With r2SCAN, we obtain for a neutral Si interstitial in ThSi2 in P6/mmm (24-atom cell) a largest shift of a host atom of 0.549 Å.
Calculations on Mn at the Sb position in tetradymite-type Sb₂SeTe₂ (1 in 14) with rVV10 yield a net spin moment of the cell of 4 μB and a largest spin moment on one atom of 3.827 μB.
Calculations on the Ru₂Si(100) surface in C2/m, monoclinic (14.6 Å film) with PBEsol yield a work function of 4.24 eV.
Calculations on Hf at the Ti position in Ni₂Rh₄Ti₂B in I4/mmm, tetragonal (1 in 8) with rev-vdW-DF2 (remark: doubtful: it includes the strain energy of another functional's geometry) yield a substitution energy of -0.73 eV.
With HSE06, we obtain for H₈CdCuO₄Cl₄ in P1̄, triclinic (remark: doubtful) a calculated widest gap near the Fermi level of 3.312 eV.
With r2SCAN+SOC, we obtain for AlZnLa in P4/nmm, tetragonal a density of states within about 0.4 eV of the Fermi level of 0.691 states/eV per atom.
Calculations on Ge at the Si position (4-fold site) in NiIrSi₄ in R3̄m, rhombohedral (1 in 16) with PBEsol yield a substitution energy of 0.62 eV.
Calculations on the InCsBr₃(101̄0) surface in R3̄, rhombohedral (7.0 Å film) with LDA yield an ionization energy of 4.94 eV.
Calculations on AlPd₅Mg₂ in Pbam, orthorhombic with HSE06 yield a density of states within about 0.4 eV of the Fermi level of 0.178 states/eV per atom.
With rVV10, we obtain for vanadium at the Ta position (site 1 of 2) in 4Hb-TaS₂ in P6₃/mmc, hexagonal (1 in 12) (remark: doubtful) a net spin moment of the cell of 1.79 μB.
Calculations on neutral antisite Ag on the Ti sublattice in TiInAg₃Se₄ in P4̄3m, cubic (36-atom cell) with LDA yield a net spin moment of the cell of 2.912 μB and a largest spin moment on one atom of 0.249 μB.
With PBEsol, we obtain for neutral interstitial Au in Ga₄AuPt₃Ba₂ in P4̄m2, tetragonal (30-atom cell) a density of states within about 0.4 eV of the Fermi level of 0.487 states/eV per atom.